crystal	space group	system	method	remark	ΔE_f [eV/atom]
Hf4Fe4Ir2Rh2Al3In	Fmm2, no. 42	-	TPSS	doubtful: it includes the strain energy of another functional's geometry	-0.67
V2Sn2S3Se5	Cm	sheet, 1 layer	r2SCAN+D3(BJ)	doubtful	-0.60
Ti2CrGa2	P4/mbm	-	TM	-	-0.31
CdSnCl6	R-3, no. 148	-	revTPSS	doubtful: it includes the strain energy of another functional's geometry	-0.97
YAgTeS	Cmm2, no. 35	-	BEEF-vdW	-	-1.15
Ta3NbPt8	Immm	-	r²SCAN	-	-0.80
CsScS2	P6_3/mmc, no. 194	-	r2SCAN+rVV10	-	-2.08
KAg3ZrSe4	P-43m, no. 215	-	r²SCAN	-	-0.86
YLu3Ni16Cd4	P-43m	-	BEEF-vdW	-	-0.36
In2Al3GaP6	Cm, no. 8	-	PBEsol	-	-0.22
KSrBr3	R-3, no. 148	-	rVV10	doubtful: it includes the strain energy of another functional's geometry	-2.23
Ir7NiSn2Ge2	Cm, no. 8	-	HSE06	doubtful: it includes the strain energy of another functional's geometry	-0.16
Y3MoC3	Cmcm	-	PET-MAD-S 1.6 (machine-learned potential)	-	-0.50
Ba2Y2TeSe3H2	Fmmm	-	HSE06	-	-1.68
Mn4AlGa3Ge4	I4mm, no. 107	-	PET-OMat-S (machine-learned potential)	-	-0.16
Mg2Pd2Ag9Au3	Amm2, no. 38	-	PBEsol	-	-0.18
elpasolite K2LiAlH6	-	-	PBEsol	-	-0.31
YGa3	R-3m, no. 166	-	vdW-DF3-opt2	doubtful: it includes the strain energy of another functional's geometry	-0.57
Pt2Cu	I4/mmm, no. 139	-	r²SCAN	-	-0.11
LiCa4Sc3	Cmmm, no. 65	-	HSE06	-	0.29
Sc6TeS4	C2/m, no. 12	-	r²SCAN	-	-1.77
KLi2As	R-3m, no. 166	-	rev-vdW-DF2	doubtful: it includes the strain energy of another functional's geometry	-0.61
Ni4Cu5	I4/mmm, no. 139	-	PET-OMat-S (machine-learned potential)	-	0.02
Sc2Mn3Ge	P6_3/mmc, no. 194	-	HSE06	doubtful: it includes the strain energy of another functional's geometry	0.59
SiGeBi6O14	C2	-	SevenNet-l3i5 (machine-learned potential)	-	-1.36
Ti4Ag7Au	I4mm	-	r²SCAN	-	-0.05
Sc4S	R-3m	-	r2SCAN+rVV10	-	-0.83
HfPd2Au6	C2/m, no. 12	-	r²SCAN	-	-0.35
Ba2LaTaO6	C2/m	-	PBEsol	-	-3.21
AuRhGeSeS3	C2/m, no. 12	-	HSE06	-	-0.41
Sn2Se3Te	Pmn2_1, no. 31	two-dimensional structure, 1 ML	HSE06+D3(BJ)	-	-0.21
BaAl2Ti2O8	P-3, no. 147	-	HSE06	-	-3.20